DFT results

Crystal, Space group, System, Functional, Remark, Result
Sr₃Zr₂O₇, No. 63, -, "r²SCAN with the gap of HSE06, with independent particles", -, largest principal refractive index in the long-wavelength limit 1.95; effective single-oscillator energy 9.6 eV
Ni₂Bi₃, No. 167, -, "r²SCAN+rVV10, from the optical spectrum", -, ħω_p (Drude) 4.20 eV
Na₁₂LiIn₆, No. 148, -, "r²SCAN+rVV10, from the optical spectrum", -, ħω_p (Drude) 2.24 eV
BiCuTe₂, No. 62, -, r²SCAN+rVV10, -, average volume per atom 29.7 Å3/atom
Cr₂Ru, No. 227, -, r²SCAN, -, average volume per atom 12.1 Å3/atom
Ca₂BeSi₂O₇, No. 113, -, HSE06, -, computed minimum direct energy gap 7.16 eV
NaHgCl₃ (sodium trichloromercurate), No. 62, -, HSE06, -, computed energy band gap 3.90 eV
Cu2ZnSiS4, Pmn21, -, r²SCAN+rVV10, -, computed Kane energy at the minimum direct band gap 0.71 eV
LiTh₂S₃, No. 164, -, r²SCAN, -, formation enthalpy -1.97 eV/atom
double perovskite LiLa₂NbO₆, -, -, r²SCAN+U, -, volumetric mass density 6.10 g/cm3; signed distance to the hull of all other phases (positive above) 5 meV per atom
Y₂NS, No. 166, "temperature: 300, mass of: S, mass: 89.0", "Boltzmann equation in the hybrid HSE06, with S's mass set to 89", "without scattering by electrons; metallic, and in good metals electrons carry most of the heat; the lattice part leaves out scattering by electrons, so may be too high", "b-axis lattice thermal conductivity κ_lat at 300 K with mass substitution on one element (HSE06, phonon BTE) 15.68 W/m-K; κ_ph parallel to c at 300 K from the Peierls–Boltzmann equation at the HSE06 level, with one element assigned a different mass 22.29 W/m-K"
YAg₄Al₂, No. 139, -, "a learned potential, quasi-harmonic to first order, on a structure that the potential relaxed and DFT didn't", -, linear thermal expansion coefficient α_c at 300 K calculated with a machine learning interatomic potential 14.7 ppm/°C